Computed values

Compound & Symmetry & Case & Theory & E$_{surf}$ [J/m²] \\
\hline
Mn$_{7}$Co & Im$\bar{3}$m & (211) surface plane & r2SCAN meta-GGA & 1.84 \\